* the reaction Hf(NH2)Cl* → HfCl* + NH2* on Hf/N-terminated HfN(100): optB88-vdW//rev-vdW-DF2 (remark: this method puts whole depositions too far uphill; the program warned about an electronic state) ΔrE for separately adsorbed species 1.42 eV
* N_O in a-InGaZnO4 (cooling rate 270 K/ps), at an O site originally bonded to Ga at 1.84 Å, Zn at 1.98 Å, Zn at 2.15 Å, In at 2.20 Å: HSE (remark: a learned potential made the glass; not checked against measurements, and a related check on crystals missed; one site in one model) O vacancy filling energy relative to ½N2 (q = 0 empty, q = -1 filled, EF at the CBM, negative if exothermic) -0.15 eV, O vacancy filling energy relative to ½N2 (q = +2 empty, q = -1 filled, EF at the CBM, negative if exothermic) -0.95 eV
* 3-layer WS2 with AbA BaB AbA stacking, sites lettered from the bottom, anions in capitals: optB86b-vdW (remark: not checked against measurements) mean electrostatic potential at the atomic positions in layer 2 referenced to that in layer 1 (bottom layer counted first) 7.0 mV, mean electrostatic potential at the atomic positions in layer 3 referenced to that in layer 2 (bottom layer counted first) -7.0 mV
* non-crystalline Ta2O5 with 4.7 surface OH groups per square nanometer, MoO2Br2 adsorbed, 1.27 nm² cell: r2SCAN+rVV10 (remark: includes a surface proton's move; one patch of a glass that a learned potential made; the slab has a lower form) adsorption-induced change in cell dipole moment, positive with the positive end outward -1.05 e Å, ZPE correction to E_ads 0.05 eV, entropy change on adsorption (harmonic approximation, 250 °C, 1 bar) -203 J/(mol K)
* the aqueous cleavage of the Ge-O bond of GeF3-OGe(OH)3 (a cluster model of GeO2) by HF2⁻, 3 further explicit waters, etchant at 1 mol/L, associative path: ωB97M-V/SMD//B3LYP-D4 (remark: this method missed its lab check) electronic energy ΔE of the prereaction complex referenced to the free reactants -52.4 kJ mol⁻¹, electronic energy of the first intermediate (adduct) relative to the separated reactants -137.2 kJ mol⁻¹, TS2 electronic energy referenced to the free reactants (Ge-O bond-forming step) -124.5 kJ mol⁻¹, electronic energy of the second intermediate (adduct) relative to the isolated reactants -166.1 kJ mol⁻¹, electronic energy of the third transition state relative to the separated reactants (Ge-O breaks and 3 H transfers) -121.8 kJ/mol, electronic energy of the product complex relative to the isolated reactants -189.0 kJ mol⁻¹
* 3C polytype of SiC (F-43m) in which antimony substitutes for 1.56% of the carbon atoms (7.6×10²⁰ dopants per cm³), periodic array of neutral dopants, at the undoped r2SCAN lattice, no spin-orbit coupling: LAK on r2SCAN geometries (remark: not checked against measurements) number of delocalised electrons contributed per dopant 1
* amorphous Al2O3 with an areal fluorine density of 7.2 atoms/nm², etch step HBr(g) → Br (on 1 Al) + H (on 1 O) (HBr splitting its H-Br bond, starting over Al and O), 1.11 nm² cell: r2SCAN+rVV10 (remark: one patch of a glass that a learned potential made; the surface is metastable, as it has a lower form) energy of the highest occupied state of the initial slab, referenced to vacuum -8.39 eV, lowest unoccupied level of the slab relative to the vacuum level before reaction -3.91 eV, Δμ⊥ per cell (initial surface → TS, outward positive) 0.00 e Å
* SiOCN glass (H atomic fraction 11%, model stoichiometry Si40O40N18C10H14), reaction Si-N + H2O → Si-OH + H-N of one molecule with one Si-N bond, at one 1.73 Å bond picked as typical, with the attacked Si bonded to 2 O, 1 N and 1 C, and the leaving N to 3 Si at angles of 116° and 118° to the bond, with the molecule beside it, before it reacts: r2SCAN+rVV10 (remark: the glass is a bond-switching model) distance of the departing nitrogen atom from the attacked silicon atom 1.73 Å, Si(attacked)–O(molecule) distance 3.93 Å, distance between the attacking molecule's oxygen and the transferring hydrogen 0.97 Å, N(leaving)–H(transferred) distance 4.20 Å
* amorphous Al2SiO5, one H2 molecule, at one cell's lowest site, centred 2.56 Å from the nearest atom of the undisturbed glass, closest contact H to O 2.24 Å: PBE0-D3(BJ) on r2SCAN+rVV10 geometries (remark: not checked against measurements; a learned potential made the glass) incorporation energy relative to the isolated gas species (negative if bound) -0.09 eV
* F-covered Cu(111) at a coverage of 13.7 F atoms/nm², starting from the clean surface, 0.66 nm² cell: RPBE//r2SCAN+rVV10 (remark: a rebuilt layer, which a real surface needn't reach; r2SCAN+rVV10 missed its lab check on level shifts) work function Φ 6.01 eV, ΔΦ relative to the unmodified surface 1.35 eV
* AlH(CH3)2F adsorbed on Al-terminated RuAl(100) precovered with 13.0 F per nm², 1.07 nm² cell: r2SCAN+rVV10//rev-vdW-DF2 (remark: the same calculation in rev-vdW-DF2 missed its lab check on clean surfaces; the surface itself rearranges; the layer rearranges into a higher form than its reference, and a lower one may exist) formation energy taking Al(s), CH4(g), HF(g) and H2(g) as the reference states -0.72 eV
* the aqueous cleavage of the W-O bond of WO2(OH)-OWO2OH (a cluster model of WO3) by OH⁻, 4 further explicit waters, etchant at 1 mol/L, hydrolysis: ωB97M-V/SMD//B3LYP-D4 (remark: this method missed its lab check; includes the metal's uptake of water; the metal may hold too few waters; forms with a further bridge, which can be much lower, were left out) electronic energy ΔE of the prereaction complex referenced to the free reactants -214.2 kJ mol⁻¹, electronic barrier to W–O bond scission measured from the separated reactants -151.6 kJ mol⁻¹, electronic energy of the product complex relative to the isolated reactants -164.9 kJ mol⁻¹
* transition state of the gas-phase protolysis Ru(C2H5)Cp(CO)2 + N2H4 → Ru(NH2NH)(C2H5)(CO)2 + CpH, singlet path: ωB97X-D3(BJ) d(Ru–C) of the breaking bond 2.58 Å, Ru-C Mayer bond order (breaking bond) 0.54, d(H–N) of the breaking bond 1.36 Å, H-N Mayer bond order (breaking bond) 0.32, length of the developing ruthenium–nitrogen bond 2.06 Å, Mayer bond order of the forming Ru-N bond 0.92
* the aqueous conversion of [Co(HO2)(H2O)5]⁺ (octahedral, quartet, ligand bound by 1 O, protonated at O) to [Co(HO2)(H2O)4]⁺ (trigonal bipyramidal, quartet, ligand bound by 1 O, protonated at O), balanced by liquid water; ligand, in any protonation state: peroxide: r2SCAN-D4/SMD//B3LYP-D4 with no outer waters (remark: not checked against measurements) standard Gibbs energy change at 25 °C 9.0 kJ mol⁻¹
* clean TiN(100) surface, reaction C4H9S* → C4H8 + SH* at a full inhibitor layer of butanethiol (bound by BuSH → C4H9S* + ½ H2; 5.6 per nm²), 1.78 nm² cell: transition-state theory on r2SCAN+rVV10 (remark: this method missed its lab check on layers' densities and losses; with estimated vibrations) kB T² d ln k_fwd/dT at 250 °C 2.61 eV, log10(A/s⁻¹) for the forward reaction at 250 °C 13.6, common logarithm of the forward-reaction rate coefficient in s⁻¹ at 250 °C -11.6, log10 of the backward rate constant (s⁻¹) at 250 °C -5.4
* bare W(110), reaction Hf(NEtMe)4 → C12H31HfN4* + H* (by C-H scission; Hf(NEtMe)4 = tetrakis(ethylmethylamido)hafnium) at a full inhibitor layer of butanal (bound by butanal → C4H7O* + ½ H2; 4.0 per nm²), less one molecule per cell,, 1.48 nm² cell, gas at 10 Pa: transition-state theory on optB88-vdW//r2SCAN+rVV10 (remark: not checked against measurements; with estimated vibrations) Arrhenius parameter Ea for the rate constant from the adsorbed state at 250 °C 0.68 eV, log10[k(250 °C)/s⁻¹] for the adsorbed precursor state reacting 2.8, log10 γ (γ = reaction probability per collision) at 250 °C -5.7
* gas-phase silylation Ru(EtCp)(dmpd) + SiH4 → Ru(SiH3)(dmpd) + EtCpH, EtCpH: 1-ethylcyclopentadiene, dmpd: 2,4-dimethylpentadienyl: transition-state theory with Eckart tunneling on PBE0-D3(BJ)//ωB97X-D3(BJ) (remark: not checked against measurements; in ωB97M-V at 300 °C it's limited by the products' separation, so only an upper bound; part of the path wasn't followed, so the barrier may be higher) log10 k at 100 °C (high-pressure limit, k in cm³ molecule⁻¹ s⁻¹) -41.6, log10 k at 200 °C (high-pressure limit, k in cm³ molecule⁻¹ s⁻¹) -34.0, log10 k at 300 °C (high-pressure limit, k in cm³ molecule⁻¹ s⁻¹) -29.1, log10 k at 400 °C (high-pressure limit, k in cm³ molecule⁻¹ s⁻¹) -25.6
* reaction BOBr(g) + e⁻ → BO⁺(g) + Br(g) + 2e⁻: CCSD(T)//ωB97X-D3(BJ) (remark: not checked against measurements) 0 K thermochemical threshold energy 17.33 eV
* B in place of one Co atom 0.2 Å below the Al/Co-terminated CoAl(110) surface: rev-vdW-DF2 (remark: this method missed its lab check on pure metals) substitution energy of B for Co (B referenced to gas-phase BH3 minus 3/2 H2, Co to ferromagnetic bulk Co) 0.44 eV
* amorphous In-Ga-Zn oxide (In:Ga:Zn = 1:2:1), O atom (bonded to 1 In, 1 Ga and 2 Zn at 1.85 to 2.18 Å), defect-free, quenched sample 4: r2SCAN with semicore states (remark: such values missed their lab check; a learned potential made the glass) ¹⁷O C_Q -1.86 MHz
* threefold-coordinated C atom on a top-layer Si site (three C neighbors, one dangling bond) near the polar 4H-SiC/SiO2 interface in model 4, 1.1 Å into the 4H-SiC from interface 1, the Si face, (0001), of 4H-SiC against SiO2: HSE (remark: one site in one model; one charge is only metastable; this method failed its lab check) E(0/-1) − EV in terms of the 4H-SiC valence band edge 3.35 eV, ε(0/-1) relative to the conduction band minimum of 4H-SiC, measured downward -0.22 eV, (0/-1) charge transition level above the a-SiO2 VBM 5.87 eV, CTL (0/-1) depth below the a-SiO2 CBM 1.60 eV
* H-transfer step from adsorbed CH3C(CH2)CH3 to the Ru(10-11) surface, CH3C(CH2)CH3* → CH3C(CH)CH3* + H*: rev-vdW-DF2 carbon-hydrogen distance in the activated complex (bond being broken) 1.59 Å, magnitude of the imaginary frequency at the transition state in the rigid-slab approximation 895 cm⁻¹, net Bader charge of the adsorbate at the transition state -0.38 e, zero-point energy correction to the forward activation energy -0.14 eV
* gaseous CHFCl2, name: dichlorofluoromethane: r2SCAN-D4//ωB97X-D3(BJ) adiabatic ionization potential 11.00 eV
* Ta4N5 (I4/m, #87), cobalt-on-tantalum substitution, rich limits set by the pure elements or spontaneous vacancies, ignoring other compounds: PBEsol on r2SCAN geometries (remark: not checked against measurements) heat of solution of bulk cobalt at the Ta-rich limit 3.54 eV, heat of solution of bulk cobalt at the N-rich limit 0.71 eV
* bixbyite In2O3 (Ia-3, #206), yttrium-on-indium substitution, charge +1, spin 1/2, on the In site with 6 O at a mean 2.19 Å, about C2 symmetry, nucleus: In with 5 O at 2.10 to 2.20 Å, 2.53 Å from the atom with the most spin, mean of 2 alike: HSE (remark: the isotropic part lacks core polarization) ¹¹⁵In HFC tensor principal value closest to zero -138 MHz, intermediate-magnitude principal value of the ¹¹⁵In hyperfine tensor -141 MHz, principal ¹¹⁵In hyperfine coupling constant of largest magnitude -142 MHz
* WSi2 (I4/mmm, #139), freestanding [001]-oriented nanowire, 0.77 nm in diameter,, 27 atoms per repeat, as W9Si18: PBEsol on rescaled r2SCAN geometries (remark: run without spin, though it may be magnetic) N(EF) 0.867 states/(eV atom)
* α-MoSi2 (I4/mmm), Mn on Mo's site: RPBE (remark: not checked against measurements) Ω_rel -4.9 Å³, on-site magnetic moment of the solute 0.0 μB, ΔM_tot (defective minus pristine cell) 0.0 μB, dE_f/dε for biaxial strain in the (001) plane, tension positive 71 meV/%, ∂E_form/∂ε for [100] uniaxial loading with free lateral relaxation, tensile strain positive 27 meV/%
* bare NiSi(010), in the setting Pnma, whose b is the shortest axis, C atom (bonded to H and 2 C) of intact adsorbed benzene, coverage 0.89 per nm²: RPBE ΔSCF on r2SCAN+rVV10 geometries (remark: its lab check passed, but had no case like this; the thin slab distorts; the surface is metastable, as it has a lower form) C 1s binding energy (referenced to the Fermi level, calibrated to one measured line) 284.03 eV
* [YF4(OH)(H2O)2]²⁻(aq), pentagonal bipyramidal, singlet: B3LYP-D4/C-PCM with no outer waters minimum yttrium-to-fluorine bond distance 2.160 Å, maximum Y–F bond length 2.243 Å, yttrium–hydroxide bond length 2.243 Å, shortest bond distance between yttrium and an aqua ligand 2.658 Å, longest Y–O(H2O) bond 2.731 Å
* gas-phase dissociative ionization e⁻ + InCl(OtBu) → In(OtBu) + Cl⁺ + 2 e⁻: r2SCAN-D4//ωB97X-D3(BJ) (remark: not checked against measurements) 0 K thermochemical threshold energy 15.31 eV
* B11 TiAu (P4/nmm, #129), r2SCAN structure: r²SCAN average Fermi velocity 4.74 ×10⁵ m/s
* OH-covered monoclinic HfO2(-111) (2.3 terminal OH nm⁻², 2.3 bridging OH nm⁻²), band of the O-H stretch of weakly hydrogen-bonded OH bonded to Hf (one mode per cell) at the reacting site after the step Mo(CO)6 → Mo(CO)5* + CO, 1.3 nm² cell: GGA-PBEsol (remark: such values missed their lab check in r2SCAN+rVV10; the product may have lower forms) harmonic frequency ω 3682 cm⁻¹